- Ba(H2PO2)2 (Ccce): r2SCAN+rVV10 (remark: without LO-TO splitting) highest phonon wavenumber at q = 0 (without LO–TO splitting) 2433 cm⁻¹
- Bi2SiO5 (C2/c): DFT (r2SCAN) (remark: without LO-TO splitting) highest phonon wavenumber at q = 0 (without LO–TO splitting) 941 cm⁻¹
- LaTaON2 (Pmc21): DFT (r2SCAN) (remark: without LO-TO splitting) highest phonon wavenumber at q = 0 (without LO–TO splitting) 925 cm⁻¹
- AgCd2AlTe4 (I-42m): r2SCAN+rVV10 (remark: without LO-TO splitting) highest phonon wavenumber at q = 0 (without LO–TO splitting) 304 cm⁻¹
- Bi10O12(SeO4)3 (C2): DFT (r2SCAN) (remark: without LO-TO splitting) highest phonon wavenumber at q = 0 (without LO–TO splitting) 865 cm⁻¹
- Cd4SeS3 (R3m): r2SCAN+rVV10 (remark: without LO-TO splitting) highest phonon wavenumber at q = 0 (without LO–TO splitting) 298 cm⁻¹
- Bi3SbS6 (P21/m): r2SCAN+rVV10 (remark: without LO-TO splitting) highest phonon wavenumber at q = 0 (without LO–TO splitting) 304 cm⁻¹
- MnB2O4 (P21/c): r2SCAN+U (remark: without LO-TO splitting) highest phonon wavenumber at q = 0 (without LO–TO splitting) 1181 cm⁻¹
- Rb2SiAs2 (Ibam): r2SCAN+rVV10 (remark: without LO-TO splitting) highest phonon wavenumber at q = 0 (without LO–TO splitting) 415 cm⁻¹
- Hg2OCl (C2/c): DFT (r2SCAN) (remark: without LO-TO splitting) highest phonon wavenumber at q = 0 (without LO–TO splitting) 552 cm⁻¹
- CoGaRhO4 (P4122): r2SCAN+U (remark: without LO-TO splitting) highest phonon wavenumber at q = 0 (without LO–TO splitting) 658 cm⁻¹
- CH2HgN5 (P21/c): r2SCAN+rVV10 (remark: without LO-TO splitting) highest phonon wavenumber at q = 0 (without LO–TO splitting) 3510 cm⁻¹
- InCl (Cmcm): r2SCAN+rVV10 (remark: without LO-TO splitting) highest phonon wavenumber at q = 0 (without LO–TO splitting) 140 cm⁻¹
- Hf3Cu4Si4 (Immm): DFT (r2SCAN) (remark: has imaginary modes; without LO-TO splitting) highest phonon wavenumber at q = 0 (without LO–TO splitting) 401 cm⁻¹
- lizardite-1T (Mg3Si2O5(OH)4): r2SCAN+rVV10 (remark: without LO-TO splitting) highest phonon wavenumber at q = 0 (without LO–TO splitting) 3852 cm⁻¹
- Ti2B3 (Cmcm): DFT (r2SCAN) (remark: without LO-TO splitting) highest phonon wavenumber at q = 0 (without LO–TO splitting) 880 cm⁻¹